Computed values

- InGaZnO4 (indium gallium zinc oxide) (space group P2/m), missing indium atom (v_In), Ga and Zn ordered in rows, charge -1, spin 1, on the In site with 6 O at a mean 2.19 Å, about C2h symmetry, nucleus: In with 6 O at 2.09 to 2.26 Å, 2.23 Å from the atom with the most spin, mean of 4 alike: PBEsol on HSE06 geometries (remark: this charge is never the stable one; the isotropic part lacks core polarization) isotropic ¹¹⁵In hyperfine coupling a -45.4 MHz, axial ¹¹⁵In hyperfine coupling b (A∥ = a + 2b) -0.80 MHz
- alpha-quartz SiO2 (space group P3221), N on O's site next to interstitial H, charge +1, spin 1/2, about C1 symmetry, nucleus: O with 2 Si at 1.58 to 1.63 Å, 2.7 Å from the atom with the most spin: DD-PBE0 on HSE06 geometries isotropic ¹⁷O hyperfine coupling a -2.63 MHz, axial ¹⁷O hyperfine coupling b (A∥ = a + 2b) -4.89 MHz, quadrupole coupling eQVzz/h of ¹⁷O -5.49 MHz, net spin on the atom (in its Voronoi cell) 0.024 electrons